DFT results

GaScCdC₂ [No. 115] by GGA-PBE (remark: doubtful) => density of states within about 0.2 eV of the Fermi level 0.097 states/eV per atom
MgBNi₃ [No. 221] by GGA-PBE => density of states within about 0.2 eV of the Fermi level 0.758 states/eV per atom, Drude plasma energy (mean over directions) 3.892 eV, resistivity times mean free path, ρλ (mean over directions) 9.463 10⁻¹⁶ Ω m²
Ni₃Pt₃CoMn [No. 115] by r2SCAN meta-GGA => density of states within about 0.2 eV of the Fermi level 1.181 states/eV per atom, spin polarisation near the Fermi level 14.15 %, largest spin moment on one atom 3.609 μB
Ag2NiSn [P4/nmm] by GGA-PBE => density of states within about 0.2 eV of the Fermi level 0.431 states/eV per atom
Al₂Ru₃Nb [No. 164] by GGA-PBEsol => density of states within about 0.2 eV of the Fermi level 0.463 states/eV per atom
HfTiN2 [P-6m2] by MS2 => density of states within about 0.2 eV of the Fermi level 0.282 states/eV per atom
Nb₃Ta₃Si₄ [No. 38], biaxially strained by -1.6% in the (001) plane by GGA-PBE => density of states within about 0.2 eV of the Fermi level 0.625 states/eV per atom, energy relative to the unstrained cell 9.933 meV/atom, mean in-plane stress, positive in tension -6.265 GPa
CuTa [No. 166] by WC => density of states within about 0.2 eV of the Fermi level 0.780 states/eV per atom